According to HSE06 on r2SCAN geometries, an In atom (bonded to 4 O; 2.85 Å from the defect) at interstitial H (charge -1; as a hydroxyl; nearest metals Zn at 2.5 Å, In at 2.7 Å, In at 2.9 Å, Zn at 3.0 Å and In at 3.4 Å) in InGaZnO<sub>4</sub> (amorphous, low density, 5.24 g/cm³) (remark: such values missed their lab check, which had only other elements; a learned potential made the glass; the structure isn't a minimum in HSE06; it may ionize in a larger cell; metals trap two of the electrons, and in HSE06 such forms are almost never as stable as charge +1; the sign means little, as η is near 1) has a quadrupole coupling C_Q of ¹¹⁵In of -224 MHz.